Calculated properties

monoclinic HfO2 [P21/c], Sc on Hf's site next to Ta on Hf's site, charge -1, spin 1/2, about C1 symmetry, nucleus: Sc with 7 O at 2.06 to 2.34 Å, part of the defect, 3.25 Å from the atom with the most spin
functional: HSE06 hybrid DFT
remark: transition-metal guests' couplings missed their lab check
smallest-magnitude principal value of the ⁴⁵Sc hyperfine tensor: 4.03 MHz
intermediate-magnitude principal value of the ⁴⁵Sc hyperfine tensor: 4.68 MHz
principal ⁴⁵Sc hyperfine coupling constant (largest in magnitude): 6.13 MHz
core-polarisation contribution to A$_{iso}$(⁴⁵Sc): -0.22 MHz